First-principles data

formula & symmetry & system & theory & remark & result \\
\hline
short-circuited NbN(111)/Ga0.67Sc0.33N(0001)/NbN(111) capacitor with a wurtzite film and N-terminated electrodes & - & NbN in the rock-salt structure constrained to the film's in-plane cell, ordered alloy 8 cationic layers thick with minority cations along zigzag chains, one domain, sharp interfaces, polarization directed away from the electrode next to the first layer & r²SCAN+rVV10 & not checked against measurements; the electrode is strained by up to 6.2%; an electrode reconstructed & cation–anion polar displacement along the film normal in cation plane 7 0.56 Å; cation–anion polar displacement along the film normal in cation plane 8 0.57 Å \\
bare (0001) surface of α-Al2O3 & - & Ti atom (bonded to 4 Cl, and to 3 O of the surface) of intact adsorbed TiCl4, θ = 0.73 nm⁻² & r²SCAN+rVV10 & partly dissociated, with a bond stretched by over 18% & distance from Ti to its nearest bonded Cl neighbour 2.28 Å; Ti-Cl bond length (max) 2.66 Å; smallest r(Ti–O) to a substrate atom 1.96 Å; d_max(Ti–O_surf) 2.19 Å; z coordinate relative to the highest non-hydrogen atom of the slab without adsorbate 1.4 Å \\
monoclinic hafnia & - & Fe interstitial, charge +3, spin 3/2, about Ci symmetry, nucleus: Hf with 7 O at 2.02 to 2.24 Å and 1 Fe at 2.59 Å, 2.59 Å from the atom with the most spin, mean of 2 alike & r²SCAN on HSE06 geometries & hardly checked against measurements for such a metal; the isotropic part lacks core polarization & ¹⁷⁷Hf Fermi contact hyperfine interaction -2.38 MHz; ¹⁷⁷Hf anisotropic hyperfine parameter b (A∥ = a + 2b) -0.23 MHz \\
amorphous InGaZnO4 with a low mass density of 4.75 g cm⁻³ & - & Zn atom (neighbours O at 1.87, 1.90 and 1.95 Å; nearest metal Ga at 3.21 Å), defect-free, melt-quenched sample 4 & LAK ΔSCF on r²SCAN geometries & not checked against measurements; a learned potential made the glass & Zn 2p binding energy relative to the average for zinc in the defect-free film 0.43 eV \\
amorphous In-Ga-Zn oxide (In:Ga:Zn = 3:1:2) & - & O atom (bonded to 2 In and 2 Zn; 1.90 Å from the defect) at interstitial H (charge -1; as a hydroxyl; nearest metals Zn at 2.3 Å, Zn at 2.5 Å, In at 2.6 Å, In at 2.6 Å and In at 2.9 Å) & LAK on r²SCAN geometries & such values missed their lab check; a learned potential made the glass; it may ionize in a larger cell; metals trap two of the electrons, and in HSE06 such forms are almost never as stable as charge +1 & NQCC C_Q for ¹⁷O -2.05 MHz \\
ruthenium aluminide & Pm-3m, #221 & Sc substituting for Ru at the (112) antiphase boundary, 1/2[11-1] shift, after a sideways translation away from the ideal geometry & PBEsol on r²SCAN geometries & not checked against measurements & segregation energy at the site closest to the fault plane (negative = bound) -0.832 eV \\
amorphous phase of In-Ga-Zn-O with 1:1:2 cation stoichiometry & - & O atom (bonded to 2 In and 3 Zn; to 2 In and 2 Zn without the defect; 3.77 Å from the defect) at interstitial H (charge -1; as H on metal; nearest metals Zn at 1.5 Å, In at 2.0 Å, In at 3.3 Å, Zn at 3.6 Å and In at 3.7 Å) & LAK on r²SCAN geometries & such values missed their lab check; a learned potential made the glass; usually not the lowest form at this charge; includes a lasting rearrangement of the glass & NQCC C_Q for ¹⁷O 3.22 MHz \\
aqueous cleavage of the Si-Si bond of Si(OH)3-SiH2BH3⁻ (a cluster model of boron-doped silicon) by HF & - & 3 added explicit waters, c(etchant) = 1 mol/L, along the associative path & ωB97M-V/SMD//B3LYP-D4 & this method missed its lab check & ΔG‡ at 25 °C (maximum rise in G from the reactants or any prior minimum) 171.9 kJ/mol; common logarithm of the transition-state theory (TST) rate per bond per second in 1 molar etchant at 25 °C -17.3; decimal logarithm of the second-order Eyring rate coefficient per bond in dm³ mol⁻¹ s⁻¹ at 25 °C and infinite dilution -17.3 \\
4H-silicon carbide & P6_3mc, #186 & Li-on-C substitution, at the 2a Wyckoff position with 4 Si nearest neighbours, average distance 1.89 Å & r²SCAN with HSE06 band edges & a charge may not be stable; the host's gap may be too narrow & (+/0) level relative to the valence band maximum 2.08 eV; (+/0) level's depth below the conduction band minimum 1.06 eV; (0/-) level relative to the valence band maximum 2.27 eV; (0/-) level's depth below the conduction band minimum 0.87 eV \\
fluorinated hexagonal wurtzite (P6_3mc) ZnO(10-10) with 11.9 F/nm² & - & top Zn atom (originally bonded to 4 F and 1 O) carrying 1 DME (DME = 1,2-dimethoxyethane), cell area 1.34 nm² & r²SCAN+rVV10 & the surface is metastable, as it has a lower form & Bader charge of the Zn atom 1.44 e; summed ligand Bader charge 0.14 e; distance the Zn atom is displaced outwards 0.28 Å; shortest zinc–surface bond length 1.92 Å; number of surface atoms still bonded to the Zn atom 4 \\
GeSi3 & P-4m2, #115 & Ta interstitial, ordered phase of the alloy, optimal growth conditions for incorporation, Ta chemical potential -1.38 eV relative to its elemental reference & r²SCAN with HSE06 band edges & a lower state may be missing; not checked against measurements & charge-state +1 formation energy (E_F at the VB maximum) 4.02 eV; charge-state 0 formation energy (E_F at the VB maximum) 4.53 eV; charge-state -1 formation energy (E_F at the VB maximum) 5.53 eV; defect formation enthalpy with the Fermi energy at midgap 4.48 eV \\
Ru & P63/mmc & randomly placed interstitial C atoms, 3.1 per 100 lattice sites & r²SCAN on PBEsol geometries & - & g(E_F), electronic density of states per atom at the Fermi level 0.79 states/(eV atom) \\
Mo-for-Rh substitution at the Σ5 (310)[001] symmetric tilt grain boundary in RhAl of CsCl type & - & 1 solute atom per 0.84 nm² & RPBE & not checked against measurements & ΔW_sep per solute atom (Rice-Wang), solute at the most stable site of either fracture surface, negative for embrittlement 0.83 eV \\
elementary step CHNH* + * → CH* + NH* on Ir(111) & - & - & harmonic transition-state theory on RPBE//rev-vdW-DF2 & - & log10 k_fwd (s⁻¹) at 200 °C -2.3; log10 k_fwd (s⁻¹) at 300 °C 0.4; log10 k_fwd (s⁻¹) at 400 °C 2.3; log10 of the site-normalized backward rate constant in s⁻¹ at unit coverages, 300 °C -4.0 \\
carbon & Fd-3m, #227 & Mo interstitial, neutral charge state, defect density 1×10²⁰ cm⁻³ & PBEsol (partly with r²SCAN force constants) + T-matrix and Boltzmann transport & the same calculation in r2SCAN missed its lab check; from a small supercell, whose images affect the defect strongly & phonon thermal conductivity at 300 K with mean free paths limited to 20 nm by boundary scattering 57.6 W/m·K; phonon thermal conductivity at 300 K with mean free paths limited to 100 nm by boundary scattering 137 W/m·K; phonon thermal conductivity at 300 K with mean free paths limited to 1000 nm by boundary scattering 229 W/m·K \\
Si(100)-(2×1):F with one F per dimer atom & - & etch step (*Si)2(*SiF)CF → the surface without it + CF2(g) (CF2 leaving, with its neighbour's F; C in place of the reacting Si atom), in-plane cell area of 1.18 nm² & r²SCAN+rVV10 & the saddle covers only part of the step & change in outward dipole moment per cell from the initial surface to the transition state 0.10 e Å; Hirshfeld atomic charge q(C) of the reacting atom at the TS 0.02 e; Hirshfeld atomic charge q(F) of the reacting atom at the TS -0.14 e \\
alpha-quartz silicon dioxide & P3_221, #154 & defect pair of a Mg-on-Si substitution and a H interstitial, μ_tot(q = +1) = 0 μB, μ_tot(q = 0) = 1 μB, q = 0 in a metastable atomic configuration & HISS & it has rearranged away from the named sites; a lower electronic state was found; one vibration describes it poorly; such values missed their lab check & Huang–Rhys factor in charge state +1, starting from the geometry of charge state 0 69; accepting-mode phonon energy ħΩ for charge state +1, along the +1/0 configuration coordinate 53 meV; Huang–Rhys factor in charge state 0, starting from the geometry of charge state +1 350; accepting-mode phonon energy ħΩ for charge state 0, along the +1/0 configuration coordinate 15 meV \\
loss of one H atom from adsorbed CH2CHCHC to the surface, forming CHCHCHC* and H*, on Al-terminated CuAl2(001) (θ phase) & - & - & optB88-vdW//rev-vdW-DF2 & not checked against measurements & reaction energy E_rxn, non-interacting separate adsorbates 0.68 eV \\
clean Cu(111) surface & - & N atom (bonded to 2 N, and to Cu of the surface) of intact adsorbed benzotriazole, θ = 1.14 nm⁻² & RPBE ΔSCF on r²SCAN+rVV10 geometries & not checked against measurements & core-level N 1s binding-energy shift (relative to N bonded to 2 N in gaseous benzotriazole, after adding the adsorbate-free surface's work function) -1.42 eV \\
surface-bound C2 on IrSi (011) in the b < a < c axis setting, Si-terminated & - & - & optB88-vdW//rev-vdW-DF2 & the same calculation in rev-vdW-DF2 missed its lab check & energy of formation from CH4(g) and H2(g) 4.30 eV \\
InMe3 adsorbed on W(110), with half a layer of O in threefold hollows (2×1) & - & molecularly adsorbed at 0.88 per nm² & rev-vdW-DF2 & not checked against measurements; at best metastable, as a reacted form is lower in r2SCAN+rVV10 & adsorption energy (negative if bound) -0.71 eV \\
AlN (wurtzite), Mg content 25% and Ta content 12.5% of cation sites & - & (0001) epitaxial film, +1% biaxial strain, alloy modeled by one Al30Mg12Ta6N48 SQS, polarization reversal of 48 formula units along the lowest path found without constraints & HSE06 on r²SCAN+rVV10 geometries & - & calculated bandgap (at the transition state) 2.85 eV \\
a-InZnO (In:Zn = 1:3) & - & Zn atom (bonded to 4 O; 3.89 Å from the defect) at an O vacancy holding two H (charge +2; as one H on metal and a hydroxyl; the missing O was bonded to 2 In and 2 Zn; nearest metals Zn at 1.8 Å, Zn at 2.3 Å, In at 2.5 Å, In at 2.6 Å and Zn at 2.8 Å) & DFT (r2SCAN) & such values missed their lab check; a learned potential made the glass & ⁶⁷Zn quadrupolar coupling constant C_Q 16.3 MHz; EFG asymmetry parameter η 0.73 \\
oxygen vacancy near the a-SiO2/a-InGaZnO4 interface & - & layer: amorphous InGaZnO4, distance from interface 1: 6.4 Å, bonded atoms: 1 Ga + 1 In + 1 Zn & HISS & one site in one model; a metastable level in HSE06; the glass itself may hold the carrier; the same calculation in HSE06 missed its lab check & +1/0 trap level above the valence band edge of amorphous InGaZnO4 2.72 eV \\
loss of one Cl atom from adsorbed Al(C2H5)2Cl to the Al/Ni-terminated NiAl(110) surface, leaving Al(C2H5)2* and Cl* & - & - & optB88-vdW//rev-vdW-DF2 & this method puts whole depositions too far uphill & reaction energy E_rxn, non-interacting separate adsorbates 0.26 eV \\
gaseous Zr(iPr)(OMe)3 & - & name: isopropyltrimethoxozirconium & ωB97M-V//ωB97X-D3(BJ) & - & cation energy change on optimisation from the neutral molecule's geometry -0.81 eV \\
WC-type NbN & P-6m2 & r2SCAN structure & DFT (PBEsol) & - & ρ₀λ product along a (constant mean free path approximation) 53.9 ×10⁻¹⁶ Ω m²; ρ₀λ product along c (constant mean free path approximation) 79.0 ×10⁻¹⁶ Ω m²; product of bulk resistivity and electron mean free path ρ_0λ (constant λ, conductivity averaged over directions) 60.3 ×10⁻¹⁶ Ω m² \\
gas-phase fragmentation SbH2(SiH3)⁺ → SbH(SiH3)⁺ + H with rearrangement of the fragment ion & - & - & ωB97M-V//ωB97X-D3(BJ) & not checked against measurements & E_diss at 0 K 2.32 eV \\
amorphous Zr2Al2O7 & - & one He atom, at one cell's lowest site, centred 2.55 Å from the nearest atom of the undisturbed glass, closest contact He to O 2.57 Å, at rest & r²SCAN+rVV10 & a learned potential made the glass & Bader effective charge of helium -0.03 e; Δr_max of the host atoms 0.03 Å; strain energy stored in the glass 0.01 eV \\
amorphous In-Zn oxide (In:Zn = 1:5) & - & 12 O atoms (those within 4 Å of the defect) at an O vacancy holding one H (charge +1; as H on metal; the missing O was bonded to 4 Zn; nearest metals Zn at 2.0 Å, Zn at 2.1 Å, Zn at 2.2 Å, Zn at 2.6 Å and Zn at 3.6 Å) & DFT (r2SCAN) & not checked against measurements; a learned potential made the glass; includes a lasting rearrangement of the glass; without the cell's charged background, about 0.2 eV higher per unit of positive charge & average O 1s XPS binding-energy shift (initial-state approximation, referenced to the same atoms without the defect) 0.12 eV \\
amorphous phase of In-Ga-Zn-O with 5:1:3 cation stoichiometry & - & In atom (neighbours O at 2.08, 2.15, 2.18, 2.22, 2.31 and 2.37 Å; nearest metal Zn at 3.01 Å; 2.67 Å from the defect) at interstitial H (charge 0; as H on metal; nearest metals Zn at 1.7 Å, In at 2.7 Å, In at 2.9 Å, Zn at 2.9 Å and In at 3.5 Å) & LAK on r²SCAN geometries & a learned potential made the glass; the structure isn't a minimum in HSE06; this form is never the stable one in HSE06 & s contribution to the local spin moment in the PAW sphere -0.003 electrons; spin-up minus spin-down p occupancy of the atom's PAW sphere -0.004 electrons; local d spin magnetization in the PAW sphere 0.000 electrons \\
MoCl2 adsorbed on Mo(110) with an N precoverage of 7.1 nm⁻² & - & A = 1.12 nm² & r²SCAN+rVV10//rev-vdW-DF2 & the same calculation in rev-vdW-DF2 missed its lab check on clean surfaces; the layer rearranges into a higher form than its reference, and a lower one may exist & formation energy, ΔE_form, using solid Mo, HCl gas and H2 gas as references -2.32 eV; E_ads − E_ads(clean surface), positive if weaker 0.77 eV \\